DFT results

compound & space group & case & method & remark & result \\
\hline
PtV2S6 & C2/m, monoclinic & uniaxially strained by +2% along [010] & r²SCAN+D3(BJ) & - & DOS near EF (about ±0.2 eV) 0.183 states/eV per atom; E_strained − E_unstrained 3.570 meV per atom; stress along the uniaxial loading direction (positive for tension) 3.159 GPa \\
Sr3Sn2GeF18 & R32, rhombohedral & - & r²SCAN & - & formation enthalpy -3.3 eV/atom \\
MgHgSn2As4 & I-4, tetragonal & - & r²SCAN & - & volume 28 A^3/atom \\
HfZrMoN2 & Cm, monoclinic & - & AM05 & - & DOS near EF (about ±0.2 eV) 0.298 states/eV per atom \\
Mg4Pd3Cu & Cmcm, orthorhombic & - & PBEsol & - & formation enthalpy -0.5 eV/atom \\
Zr5In2Sn & I4/mmm, tetragonal & - & r²SCAN & - & DOS near EF (about ±0.2 eV) 0.803 states/eV per atom \\
YLuLa2O6 & P-3m1, trigonal & - & SG4 & - & elastic stiffness coefficient c33 147.8 GPa; elastic stiffness coefficient c44 30.04 GPa; median energy of optical transitions 7.793 eV; Poisson's ratio (Hill) 0.367; isotropic aggregate VP 4.824 km/s; vt (polycrystal) 2.210 km/s \\
Pb4Cd2TeSSe4 & C2, monoclinic & under biaxial strain of +1.6% in the (100) plane & M06-SX & - & computed minimum vertical band gap 1.413 eV \\
YPt2Al & P63/mmc & - & PBEsol & - & volume 18 A^3/atom \\
BaNiO3 & P63mc, hexagonal & under biaxial strain of +2% in the (10-10) plane & r²SCAN & doubtful & E_strained − E_unstrained 6.301 meV per atom; mean in-plane stress σ∥ (positive = tensile) 3.785 GPa \\
Ta3Ru3Ga2 & R3m, rhombohedral & - & LDA & - & DOS near EF (about ±0.2 eV) 0.673 states/eV per atom \\
BeZn3Se4 & I-42m & - & PET-MAD-S 1.6 (machine-learned potential) & - & elastic stiffness coefficient c44 46.68 GPa; Poisson's ratio (Hill) 0.268; isotropic aggregate VP 4.652 km/s; vt (polycrystal) 2.617 km/s; Debye temperature ΘD from the average sound velocity 313.3 K \\
WC & P63/mmc, hexagonal & - & PBEsol & - & DOS near EF (about ±0.2 eV) 0.280 states/eV per atom; Fermi velocity averaged over the Fermi surface 3.615 10⁵ m/s; relative energy vs. the P4/nmm polymorph -221.8 meV per atom \\
Sr4CaS5 & I4/mmm, tetragonal & - & PBEsol & - & formation enthalpy -2.2 eV/atom \\
tetragonal HfO2 & - & ε = +1.6% along [110], all other strain components zero & AK13 & doubtful & hole conductivity effective mass (directional harmonic mean) 1.697 m0 \\
NiPtAg12 & P-1, triclinic & - & HSE06 & - & DOS near EF (about ±0.4 eV) 0.283 states/eV per atom \\
HfAgSiAs & P4/nmm, tetragonal & - & PBEsol & - & DOS near EF (about ±0.2 eV) 0.214 states/eV per atom \\
InAl3P3Sb & Pmm2, orthorhombic & uniaxially strained by +1% along [001] & rSCAN & doubtful & hole conductivity effective mass (directional harmonic mean) 0.284 m0 \\
CuCPS & R3m & - & AM05 & - & volume 19 A^3/atom \\
CoLi7 & Fm-3m, cubic & - & HSE12 & not the ground state; doubtful & shear modulus (VRH average) 9.64 GPa; Young's modulus E in the Hill approximation 24.51 GPa; elastic stiffness coefficient c11 24.34 GPa; elastic stiffness coefficient c12 14.60 GPa; elastic stiffness coefficient c44 15.19 GPa; Poisson's ratio (Hill) 0.271 \\
Li6AsP & P-6m2, hexagonal & - & WC & - & elastic stiffness coefficient c33 92.47 GPa; elastic stiffness coefficient c44 22.53 GPa; Poisson's ratio (Hill) 0.164; isotropic aggregate VP 6.246 km/s; vt (polycrystal) 3.959 km/s; Debye temperature ΘD from the average sound velocity 518.7 K \\
YMn2Ga2 & I4/mmm & - & PBEsol & not the ground state & magnetic moment 0.9 μB per atom \\
NaAlCr2O8 & C2/m & - & PBEsol & - & effective mass of electrons 2.57 m0 \\
ZrTa7C4 & Pm & - & PET-MAD-S 1.6 (machine-learned potential) & - & shear modulus (VRH average) 124.5 GPa; Young's modulus E in the Hill approximation 317.3 GPa; Poisson's ratio (Hill) 0.275; isotropic aggregate VP 5.380 km/s; vt (polycrystal) 2.998 km/s; Debye temperature ΘD from the average sound velocity 411.9 K \\